Simulation summary

| Compound | Space group | Method | Result |
|---|---|---|---|
| MgHfPd2Cu2Al2 | P-4m2 | r²SCAN | Hf quadrupolar coupling magnitude 552 MHz; max. NQR freq. (Hf) 118 MHz; main component Vzz of the EFG tensor at Pd -1.55 ×10²¹ V/m²; ηQ(Pd) 0.24; Pd quadrupolar coupling magnitude 24.8 MHz; max. NQR freq. (Pd) 7.35 MHz |
| TlInBrCl | R3m | r2SCAN+rVV10 | Cl quadrupolar coupling magnitude 1.30 MHz; max. NQR freq. (Cl) 0.649 MHz |
| CaPuO2I | P21/m | r2SCAN+U | I quadrupolar coupling magnitude 109 MHz; max. NQR freq. (I) 32.5 MHz |
| KTaSiS5 | P-1 | r²SCAN | Ta quadrupolar coupling magnitude 890 MHz; max. NQR freq. (Ta) 190 MHz; main component Vzz of the EFG tensor at Si 1.98 ×10²¹ V/m²; ηQ(Si) 0.77 |
| V3GaN | Pm-3m | r²SCAN | Ga quadrupolar coupling magnitude 6.98 MHz; max. NQR freq. (Ga) 3.49 MHz; main component Vzz of the EFG tensor at N 0.37 ×10²¹ V/m²; ηQ(N) 0.00; N quadrupolar coupling magnitude 0.183 MHz; max. NQR freq. (N) 0.137 MHz |
| Mg2ScNb3N6 | C2/m | r²SCAN | Sc quadrupolar coupling magnitude 2.94 MHz; max. NQR freq. (Sc) 0.574 MHz |
| LaMg2Pt4Al | R-3m | r²SCAN | Mg quadrupolar coupling magnitude 6.43 MHz; max. NQR freq. (Mg) 1.93 MHz; main component Vzz of the EFG tensor at Al -0.48 ×10²¹ V/m²; ηQ(Al) 0.00; Al quadrupolar coupling magnitude 1.71 MHz; max. NQR freq. (Al) 0.512 MHz |
| CaPdPb | Pnma | r²SCAN | Pd quadrupolar coupling magnitude 109 MHz; max. NQR freq. (Pd) 32.1 MHz; main component Vzz of the EFG tensor at Pb 32.6 ×10²¹ V/m²; ηQ(Pb) 0.30 |
| CsRuOsO6 | Imma | r²SCAN | Ru quadrupolar coupling magnitude 50.8 MHz; max. NQR freq. (Ru) 15.0 MHz |
| CaCeCuSe3 | Cmcm | r2SCAN+rVV10 | Cu quadrupolar coupling magnitude 5.30 MHz; max. NQR freq. (Cu) 2.87 MHz |
| BaCu2GeS4 | P3121 | r²SCAN | Cu quadrupolar coupling magnitude 10.3 MHz; max. NQR freq. (Cu) 5.30 MHz; main component Vzz of the EFG tensor at Ge 1.90 ×10²¹ V/m²; ηQ(Ge) 0.56; Ge quadrupolar coupling magnitude 9.00 MHz; max. NQR freq. (Ge) 1.46 MHz |
| RbAg2AsS4 | I-42m | r2SCAN+rVV10 | S quadrupolar coupling magnitude 34.4 MHz; max. NQR freq. (S) 18.0 MHz |